Compound & Space group & Case & Theory & Remark & Result \\
\hline
Cs3 Dy1 S6 Tb2 & C2/m & V_Tb, growth conditions giving the lowest defect formation energy & r2SCAN+rVV10 with HSE06 band edges & further charges may be stable & defect formation energy of the -3 charge state for EF at the valence band edge 7.66 eV \\
Dy1 H6 O6 P3 & C2/m & V_H, Wyckoff 8j, x = 0.24, y = 0.19, z = 0.87, at equilibrium with the decomposition phases & r2SCAN+rVV10 with HSE06 band edges & By its imaginary polar vibration the perfect crystal would distort at 0 K, and these numbers are for the undistorted form & defect formation energy of the +1 charge state for EF at the valence band edge -1.42 eV; defect formation energy of the 0 charge state for EF at the valence band edge 1.40 eV; defect formation energy of the -1 charge state for EF at the valence band edge 5.28 eV \\
Cu2 Hf1 Te3 & C2/m & Hᵢ, growth conditions giving the lowest defect formation energy & r2SCAN with HSE06 band edges & - & defect formation energy of the +1 charge state for EF at the valence band edge 1.59 eV; defect formation energy of the 0 charge state for EF at the valence band edge 1.73 eV; defect formation energy of the -1 charge state for EF at the valence band edge 1.89 eV \\
Ca1 Cu1 Se2 Te1 Y1 & Cmcm & V_Cu, growth conditions giving the lowest defect formation energy & r2SCAN+rVV10 with HSE06 band edges & - & defect formation energy of the 0 charge state for EF at the valence band edge 0.91 eV; defect formation energy of the -1 charge state for EF at the valence band edge 0.94 eV \\
Mg1 Si1 Sr1 & Pnma & V_Mg, growth conditions giving the lowest defect formation energy & r2SCAN with HSE06 band edges & - & defect formation energy of the +2 charge state for EF at the valence band edge 2.14 eV; defect formation energy of the 0 charge state for EF at the valence band edge 1.61 eV; defect formation energy of the -1 charge state for EF at the valence band edge 1.62 eV; defect formation energy of the -2 charge state for EF at the valence band edge 1.65 eV \\
K2Ca6Si4O15 & P2/c & Al on Si's site, site 4g at 0.22 0.21 0.24, in the growth that favours it most & r2SCAN with HSE06 band edges & - & defect formation energy of the +1 charge state for EF at the valence band edge 1.74 eV; defect formation energy of the 0 charge state for EF at the valence band edge 1.66 eV; defect formation energy of the -1 charge state for EF at the valence band edge 2.95 eV \\
Bi6TeO12 & R-3 & Cl on O's site, site 18f at 0.04 0.2 0.39, in the growth that favours it most & r2SCAN+rVV10 with HSE06 band edges & - & defect formation energy of the +1 charge state for EF at the valence band edge 0.53 eV; defect formation energy of the 0 charge state for EF at the valence band edge 3.16 eV; defect formation energy of the -1 charge state for EF at the valence band edge 4.60 eV \\
Cd2 Mg1 Se4 Zn1 & I4̄ & V_Zn, growth conditions giving the lowest defect formation energy & r2SCAN+rVV10 with HSE06 band edges & further charges may be stable & defect formation energy of the +2 charge state for EF at the valence band edge 1.62 eV; defect formation energy of the 0 charge state for EF at the valence band edge 2.42 eV; defect formation energy of the -1 charge state for EF at the valence band edge 2.91 eV; defect formation energy of the -2 charge state for EF at the valence band edge 4.08 eV \\
Be1 Cd2 O3 & Cmc2₁ & Oᵢ, growth conditions giving the lowest defect formation energy & r2SCAN with HSE06 band edges & - & defect formation energy of the +2 charge state for EF at the valence band edge 2.39 eV; defect formation energy of the +1 charge state for EF at the valence band edge 1.85 eV; defect formation energy of the 0 charge state for EF at the valence band edge 2.63 eV; defect formation energy of the -1 charge state for EF at the valence band edge 5.35 eV; defect formation energy of the -2 charge state for EF at the valence band edge 7.66 eV \\
Ca5 S4 Se1 & C2/m & S_Se, growth conditions giving the lowest defect formation energy & r2SCAN with HSE06 band edges & - & defect formation energy of the 0 charge state for EF at the valence band edge -0.05 eV \\
Dy$_{3}$AgGeS$_{7}$ & P6$_{3}$, hexagonal & Dy antisite on the Ag site, optimal growth conditions for forming the defect & r2SCAN with HSE06 band edges & further charges may be stable & defect formation energy of the +2 charge state for EF at the valence band edge -1.07 eV; defect formation energy of the 0 charge state for EF at the valence band edge 3.52 eV \\
Ge1 O6 S2 & P2₁/c & Cuᵢ, growth conditions giving the lowest defect formation energy & r2SCAN with HSE06 band edges & - & defect formation energy of the +2 charge state for EF at the valence band edge -2.42 eV; defect formation energy of the +1 charge state for EF at the valence band edge -1.15 eV; defect formation energy of the 0 charge state for EF at the valence band edge 3.42 eV; defect formation energy of the -1 charge state for EF at the valence band edge 6.98 eV \\
double perovskite NaCa₂IO₆ & - & N_O, Wyckoff position 4e at (0.18, 0.17, 0.45), chemical potentials fixed by the host's decomposition products & r2SCAN with HSE06 band edges & - & defect formation energy of the +1 charge state for EF at the valence band edge 3.63 eV; defect formation energy of the 0 charge state for EF at the valence band edge 5.06 eV; defect formation energy of the -1 charge state for EF at the valence band edge 7.70 eV \\
CsKZrS3 & C2/c & K vacancy, in the growth that favours it most & r2SCAN+rVV10 with HSE06 band edges & further charges may be stable & defect formation energy of the +3 charge state for EF at the valence band edge 0.14 eV; defect formation energy of the +1 charge state for EF at the valence band edge 0.64 eV; defect formation energy of the 0 charge state for EF at the valence band edge 1.07 eV; defect formation energy of the -1 charge state for EF at the valence band edge 1.87 eV \\
2H-MoS2 & P63/mmc & interstitial Au, in the growth that favours it most & r2SCAN+rVV10 with HSE06 band edges & further charges may be stable & defect formation energy of the +1 charge state for EF at the valence band edge 1.86 eV; defect formation energy of the 0 charge state for EF at the valence band edge 3.08 eV \\
CsNiCl3-type CsCdBr₃ & - & V_Cs, growth conditions giving the lowest defect formation energy & r2SCAN+rVV10 with HSE06 band edges & further charges may be stable & defect formation energy of the +1 charge state for EF at the valence band edge 1.79 eV; defect formation energy of the 0 charge state for EF at the valence band edge 2.11 eV; defect formation energy of the -1 charge state for EF at the valence band edge 2.96 eV \\
Cd3 O5 Si1 & P4/nmm & F_O, growth environment most conducive to this defect, lattice site 2c (0.25, 0.25, 0.89) & r2SCAN with HSE06 band edges & further charges may be stable; Its formation energy is below zero at every Fermi level, so either the crystal takes up this defect in bulk, or a competing phase that would limit it isn't listed & defect formation energy of the +1 charge state for EF at the valence band edge -2.76 eV; defect formation energy of the 0 charge state for EF at the valence band edge -0.26 eV \\
2H-WSe2 & P63/mmc & Fe on W's site, in the growth that favours it most & r2SCAN+rVV10 with HSE06 band edges & - & defect formation energy of the +2 charge state for EF at the valence band edge 1.75 eV; defect formation energy of the +1 charge state for EF at the valence band edge 1.52 eV; defect formation energy of the 0 charge state for EF at the valence band edge 1.84 eV; defect formation energy of the -1 charge state for EF at the valence band edge 2.65 eV; defect formation energy of the -2 charge state for EF at the valence band edge 3.84 eV; defect formation energy of the -3 charge state for EF at the valence band edge 5.34 eV \\
Cu2 In2 S3 Te1 & C2 & F_S, growth environment most conducive to this defect, lattice site 4c (0.25, 0.73, 0.73) & r2SCAN with HSE06 band edges & further charges may be stable & defect formation energy of the +1 charge state for EF at the valence band edge 0.33 eV; defect formation energy of the -1 charge state for EF at the valence band edge 2.22 eV \\
Cs3 Pm1 Pr2 S6 & C2/m & Pr_Pm, growth conditions giving the lowest defect formation energy & r2SCAN+rVV10 with HSE06 band edges & - & defect formation energy of the +2 charge state for EF at the valence band edge 0.14 eV; defect formation energy of the +1 charge state for EF at the valence band edge -0.05 eV; defect formation energy of the 0 charge state for EF at the valence band edge 0.00 eV \\
Na2Ca3B5O8(SO4)2(OH)2Cl & C2/c & Cl on O's site, site 8f at 0.22 0.03 0.39, in the growth that favours it most & r2SCAN with HSE06 band edges & - & defect formation energy of the +1 charge state for EF at the valence band edge -0.28 eV; defect formation energy of the 0 charge state for EF at the valence band edge 4.54 eV; defect formation energy of the -1 charge state for EF at the valence band edge 9.00 eV \\
Al1 As1 O4 & P3₁21 & F_O, growth environment most conducive to this defect, lattice site 6c (0.11, 0.7, 0.28) & r2SCAN with HSE06 band edges & - & defect formation energy of the +1 charge state for EF at the valence band edge -1.43 eV; defect formation energy of the 0 charge state for EF at the valence band edge 2.01 eV; defect formation energy of the -1 charge state for EF at the valence band edge 5.79 eV \\
antiperovskite Sr₃SnO & - & Mn_Sr, growth conditions giving the lowest defect formation energy & r2SCAN+rVV10 with HSE06 band edges & - & defect formation energy of the 0 charge state for EF at the valence band edge 1.45 eV; defect formation energy of the -1 charge state for EF at the valence band edge 2.03 eV \\
HfOS & P213 & O vacancy, in the growth that favours it most & r2SCAN with HSE06 band edges & further charges may be stable & defect formation energy of the +2 charge state for EF at the valence band edge -3.00 eV; defect formation energy of the +1 charge state for EF at the valence band edge -1.12 eV; defect formation energy of the 0 charge state for EF at the valence band edge 1.28 eV \\
bismuthinite (Bi₂S₃) & Pnma & Pb_Bi, growth environment most conducive to this defect, lattice site 4c (0.01, 0.25, 0.17) & r2SCAN+rVV10 with HSE06 band edges & further charges may be stable & defect formation energy of the +3 charge state for EF at the valence band edge -0.96 eV; defect formation energy of the +2 charge state for EF at the valence band edge -0.52 eV; defect formation energy of the +1 charge state for EF at the valence band edge -0.16 eV; defect formation energy of the 0 charge state for EF at the valence band edge 1.17 eV; defect formation energy of the -1 charge state for EF at the valence band edge 1.28 eV \\
Bi2WO6 & Pca21 & C on O's site, site 4a at 0.23 0.27 0.85, in the growth that favours it most & r2SCAN with HSE06 band edges & - & defect formation energy of the +4 charge state for EF at the valence band edge -4.84 eV; defect formation energy of the +3 charge state for EF at the valence band edge -2.80 eV; defect formation energy of the +1 charge state for EF at the valence band edge 1.93 eV; defect formation energy of the 0 charge state for EF at the valence band edge 4.10 eV; defect formation energy of the -1 charge state for EF at the valence band edge 7.28 eV; defect formation energy of the -2 charge state for EF at the valence band edge 9.20 eV \\
alpha-CuAlCl₄ & - & Clᵢ, growth conditions giving the lowest defect formation energy & r2SCAN with HSE06 band edges & further charges may be stable & defect formation energy of the 0 charge state for EF at the valence band edge 1.07 eV; defect formation energy of the -1 charge state for EF at the valence band edge 3.16 eV \\
Ba3W2O9 & R-3c & O vacancy, site 18e at 0.85 0 0.25, in the growth that favours it most & r2SCAN with HSE06 band edges & further charges may be stable & defect formation energy of the +2 charge state for EF at the valence band edge -4.93 eV; defect formation energy of the +1 charge state for EF at the valence band edge -2.07 eV; defect formation energy of the 0 charge state for EF at the valence band edge 0.90 eV \\
Ba1 Se3 & P4̄2₁m & Cl_Se, at (0.19, 0.69, 0.48), Wyckoff 4e, for the growth condition that minimizes the defect's E_f & r2SCAN+rVV10 with HSE06 band edges & - & defect formation energy of the +1 charge state for EF at the valence band edge 0.39 eV; defect formation energy of the 0 charge state for EF at the valence band edge 1.06 eV; defect formation energy of the -1 charge state for EF at the valence band edge 2.12 eV \\
ScAsS3 & Pnma & N on S's site, site 4c at 0.3 0.25 0.21, in the growth that favours it most & r2SCAN+rVV10 with HSE06 band edges & - & defect formation energy of the +1 charge state for EF at the valence band edge 2.26 eV; defect formation energy of the 0 charge state for EF at the valence band edge 3.28 eV; defect formation energy of the -1 charge state for EF at the valence band edge 3.39 eV \\
Mg1 N2 Zr1 & R3̄m & Zrᵢ, growth conditions giving the lowest defect formation energy & r2SCAN with HSE06 band edges & further charges may be stable & defect formation energy of the +3 charge state for EF at the valence band edge -0.85 eV \\
As3 La1 Zn3 & Pnma & C_As, growth environment most conducive to this defect, lattice site 4c (0.41, 0.25, 0.38) & r2SCAN with HSE06 band edges & - & defect formation energy of the 0 charge state for EF at the valence band edge 2.54 eV; defect formation energy of the -1 charge state for EF at the valence band edge 2.55 eV \\